Calculated properties

## TiTaNb₃C₄ (Cm)
r²SCAN results
ρ_calc: 8.386 g cm⁻³
average nearest-neighbor distance ⟨dNN⟩: 2.095 Å
lattice parameter a: 9.915 Å
b-axis length: 4.475 Å
length of lattice vector c: 7.003 Å
interaxial angle β in the conventional cell: 134.9 deg

## Ti₃WO₈ (P2)
r²SCAN results
ρ_calc: 5.947 g cm⁻³
average nearest-neighbor distance ⟨dNN⟩: 1.921 Å
lattice parameter a: 4.584 Å
b-axis length: 5.562 Å
length of lattice vector c: 4.988 Å
interaxial angle β in the conventional cell: 90.53 deg

## GeSi₂N₄ (Pm)
r²SCAN results
ρ_calc: 3.982 g cm⁻³
average nearest-neighbor distance ⟨dNN⟩: 1.744 Å
lattice parameter a: 7.727 Å
b-axis length: 2.962 Å
length of lattice vector c: 7.752 Å
interaxial angle β in the conventional cell: 119.7 deg

## OsO₂BrCl (Fmm2)
r2SCAN+D3(BJ) results
ρ_calc: 5.653 g cm⁻³
average nearest-neighbor distance ⟨dNN⟩: 2.077 Å
lattice parameter a: 5.241 Å
b-axis length: 15.73 Å
length of lattice vector c: 14.43 Å
average distance from Cl to the nearest atom: 2.338 Å

## ordered W₀.₅Mo₀.₅S₀.₅Te₁.₂₅Se₀.₂₅ (Cm)
HSE06+D3 results
ρ_calc: 8.048 g cm⁻³
average nearest-neighbor distance ⟨dNN⟩: 2.530 Å
lattice parameter a: 11.63 Å
b-axis length: 6.733 Å
length of lattice vector c: 8.162 Å
interaxial angle β in the conventional cell: 120.0 deg

## LaS₂ (lanthanum disulfide) (Immm)
HSE06 results
ρ_calc: 4.251 g cm⁻³
average nearest-neighbor distance ⟨dNN⟩: 2.568 Å
lattice parameter a: 4.222 Å
b-axis length: 5.579 Å
length of lattice vector c: 13.47 Å
average distance from S to the nearest atom: 2.448 Å
observed: LaS2 (tetragonal): density 4.9 g/cm³

## ordered Hg₂NI₀.₇₅Cl₀.₂₅ (P-3m1)
HSE06 results
ρ_calc: 7.707 g cm⁻³
average nearest-neighbor distance ⟨dNN⟩: 2.412 Å
lattice parameter a: 6.707 Å
length of lattice vector c: 11.49 Å
Cl–neighbour distance averaged over the 6 closest atoms: 3.353 Å
I–neighbour distance averaged over the 6 closest atoms: 3.427 Å

## ordered Mg₀.₂Cd₀.₆Hg₀.₂O (Cm)
r²SCAN results
ρ_calc: 8.348 g cm⁻³
average nearest-neighbor distance ⟨dNN⟩: 2.217 Å
lattice parameter a: 10.47 Å
b-axis length: 4.634 Å
length of lattice vector c: 7.343 Å
interaxial angle β in the conventional cell: 134.2 deg